Formula	Space group	System	Functional	Remark	Result
trigonal SnGe₃	P3m1	-1.2% uniaxial strain parallel to [0001]	PBEsol	-	mean transverse strain 0.248 %
tetragonal LaYAl₂O₆	I4̄2m	(100) plane strained biaxially by +3%	PBEsol	-	hole mass (harmonic mean over directions) 0.943 m_e; energy relative to the unstrained cell 23.77 meV/atom; mean in-plane stress, positive in tension 11.55 GPa
tetragonal LuNi₂B₂C	I4/mmm	-	PBE	-	formation energy -0.51 eV/atom
Ta5W2C7	R-3m	-2% uniaxial strain along [1-100]	PET-OMat-S (machine-learned potential)	-	energy relative to the unstrained cell 5.289 meV/atom; uniaxial stress, positive in tension -7.927 GPa
Sn5Ge3Pb2	Cm	-	PET-MAD-S 1.6 (machine-learned potential)	-	volume 32.8 Å³/atom
trigonal Ru₂Ir₅Co₅	P3m1	(0001) plane strained biaxially by -2.25%	PBEsol	-	lattice constant a 2.597 Å; lattice constant c 25.11 Å; density 16.50 g/cm³; mean distance to the nearest neighbour 2.524 Å; shortest distance from Ir to its first shell of neighbours 2.556 Å; longest distance from Ir to its first shell of neighbours 2.731 Å
bcc Ta	-	(110) plane strained biaxially by +1.5%	PBEsol	doubtful	energy relative to the unstrained cell 7.282 meV/atom
trigonal La₃Fe₅SnO₁₄	P321	-	PBE+U	-	volume 13.9 Å³/atom